Computed values

the aqueous half-reaction [Ce(H3SiO4)(H2O)7]³⁺ + e⁻ ⇌ [Ce(H3SiO4)(H2O)7]²⁺, ligand, in any protonation state: silicate / ωB97M-V/C-PCM//B3LYP-D4 with no outer waters and a literature proton hydration energy (remark: the same calculation in ωB97M-V/SMD missed its lab check) / standard half-cell reduction potential versus SHE 2.68 V
aqueous half-reaction [WO2F(OH)2(H2O)]⁻ + H⁺ + e⁻ ⇌ [WOF(OH)3]⁻ + H2O / r²SCAN-D4/SMD//B3LYP-D4 with no outer waters (remark: the same calculation in ωB97M-V/SMD missed its lab check; the method's mean absolute error on like measurements is 0.26 V) / standard half-cell reduction potential versus SHE -0.76 V
aqueous [Cu(C$_{2}$H$_{4}$NO$_{2}$)(H$_{2}$O)$_{3}$]⁺ + e⁻ → [Cu(C$_{2}$H$_{4}$NO$_{2}$)(H$_{2}$O)] + 2 H$_{2}$O, ligand, in any protonation state: acetohydroxamate / PBE0-D3(BJ)/SMD//B3LYP-D4 with 12 explicit outer waters (remark: the method's mean absolute error on like measurements is 0.19 V) / standard half-cell reduction potential versus SHE 0.15 V
electrode reaction [TiOCl(H$_{2}$O)$_{4}$]⁺ + H⁺ + e⁻ ⇄ [TiCl(OH)(H$_{2}$O)$_{4}$]⁺ in aqueous media / ωB97M-V/SMD//B3LYP-D4 with 12 explicit outer waters (remark: the method's mean absolute error on like measurements is 0.19 V) / standard half-cell reduction potential versus SHE 0.23 V
[Ni(HO$_{2}$)(H$_{2}$O)$_{5}$]²⁺/[Ni(HO$_{2}$)(H$_{2}$O)$_{5}$]⁺ couple in aqueous solution, ligand, in any protonation state: peroxide / r²SCAN-D4/SMD//B3LYP-D4 with 12 explicit outer waters (remark: the method's mean absolute error on like measurements is 0.30 V; a ligand is largely a radical, so the oxidation state is only formal) / standard half-cell reduction potential versus SHE 1.05 V
one-electron reductive loss of 2 H$_{2}$O from aqueous [Cu(C$_{10}$H$_{8}$N$_{2}$)(H$_{2}$O)$_{4}$]²⁺ giving [Cu(C$_{10}$H$_{8}$N$_{2}$)(H$_{2}$O)$_{2}$]⁺, ligand, in any protonation state: 2,2′-bipyridine / ωB97M-V/C-PCM//B3LYP-D4 with no outer waters and a literature proton hydration energy (remark: the same calculation in ωB97M-V/SMD missed its lab check) / standard half-cell reduction potential versus SHE 0.53 V
aqueous half-reaction [Ru(NH3)6(H2O)]⁴⁺ + e⁻ ⇌ [Ru(NH3)6]³⁺ + H2O / LC-ωPBE-D3(BJ)/SMD//B3LYP-D4 with no outer waters and a literature proton hydration energy (remark: the same calculation in ωB97M-V/SMD missed its lab check; the method's mean absolute error on like measurements is 0.44 V) / standard half-cell reduction potential versus SHE 2.77 V
aqueous half-reaction [PtCl(OH)$_{5}$]²⁻ + 2 H⁺ + 2 e⁻ → [PtCl(OH)$_{3}$]²⁻ + 2 H$_{2}$O / r²SCAN-D4/SMD//B3LYP-D4 with no outer waters (remark: the same calculation in ωB97M-V/SMD missed its lab check; the method's mean absolute error on like measurements is 0.26 V) / standard half-cell reduction potential versus SHE 0.65 V